Simulation summary

formula & space group & theory & absorption of a small sphere in water (400 to 700 nm) [μm²/μm³] & absorption of a small sphere in water (700 to 1350 nm) [μm²/μm³] \\
\hline
Ag5Zr4 & No. 139 & r²SCAN & 16 & 4.8 \\
Au4Pd3Ta & No. 12 & r²SCAN & 11 & 4.0 \\
PtCo2Zr & No. 123 & r²SCAN & 8.0 & 2.6 \\
Fe3Zn4 & I4/mmm & r²SCAN & 17 & 4.6 \\
PtLa4TeSe2 & No. 10 & r2SCAN+rVV10 & 13 & 15 \\
HoNiB4 & I4/mmm & r²SCAN & 18 & 6.2 \\
Sn6AsTe3Se2 & No. 12 & r2SCAN+rVV10 & 8.5 & 1.5 \\
Al2ZnAg & No. 166 & r²SCAN & 7.2 & 1.9 \\
Ga2Pd4Sr3 & No. 12 & r²SCAN & 31 & 5.3 \\
VFe4Co & P4/mmm & r²SCAN & 11 & 5.1 \\
Heusler Ni2LiGe & No. 225 & r²SCAN & 25 & 7.8 \\
Ga2CuNi4La & No. 166 & r²SCAN & 21 & 4.5 \\
W3Ta & No. 65 & r²SCAN & 12 & 4.2 \\
V3Ta3C & No. 227 & r²SCAN & 11 & 3.8 \\
Fe2NiAl & F-43m & r²SCAN & 15 & 6.0 \\
RhHf & No. 71 & r²SCAN & 14 & 5.1 \\